First-principles data

DFT (PBEsol) gives tetragonal Cu2GaInSe4 (I-4) a heat of formation of -0.33 eV/atom. DFT (r2SCAN) gives rhombohedral AsCuSSi (R3m) a cell length a of 3.774 Å, a lattice constant c of 18.50 Å, a volumetric mass density of 4.337 g/cm^3 and an average nearest-neighbour interatomic distance of 2.217 Å. hybrid DFT (HSE06) predicts that monoclinic Cd3PbS2Te2 (Pm) has a mean bond length between the Pb site and its 4 nearest neighbours of 2.976 Å. hybrid DFT (HSE06) predicts that hexagonal Cd3S2Se (P63mc) has a calculated minimum direct band gap of 1.783 eV. GW (G₀W₀@HSE06) predicts that MgMnSe2 (P-4m2) (at 6 GPa) has a calculated Eg of 2.97 eV. rev-vdW-DF2 predicts that Ti2I5Br (Amm2) has a DOS near EF (about ±0.2 eV) of 0.751 states/eV per atom. DFT (LDA) gives monoclinic S5SeW2Zr (Cm) a DOS near EF (about ±0.2 eV) of 0.601 states/eV per atom. PET-OMat-S (machine-learned potential) predicts that tetragonal AlCo2GaMn2Pd2 (P-4m2) has a min. optical phonon freq. at Γ (imag. as negative) of 89.32 cm^-1. hybrid DFT (HSE06) predicts that Ce2O2Cl5 (Cmmm) (-0.75% biaxial strain in the (010) plane) (remark: doubtful) has a DOS near EF (about ±0.2 eV) of 0.428 states/eV per atom. SevenNet-0 (machine-learned potential) gives B20-type GeMn (+2% equibiaxial strain in (111)) an atomic volume of 13.8 Å³ per atom. TM predicts that tetragonal Fe2MnNi5 (I4/mmm) has a DOS near EF (about ±0.2 eV) of 0.612 states/eV per atom, a spin polarization P close to the Fermi level of -31.67 % and a maximum site-projected spin moment of 3.301 μ_B. PET-OMat-S (machine-learned potential) predicts that tetragonal Al2CoMnPd2Ti2 (P-4m2) (remark: without LO-TO splitting) has a highest phonon wavenumber at q = 0 (without LO–TO splitting) of 341 cm^-1.